DFT results

compound  system  theory  remark  minimum E_seg with respect to an equivalent bulk MoSi2 site (negative if bound) [eV]
Al-substituted (112)[1-10] STGB (Mo site) of C11b MoSi2  with 1.22 solute atoms per square nanometre  DFT (PBEsol)  not checked against measurements  -1.16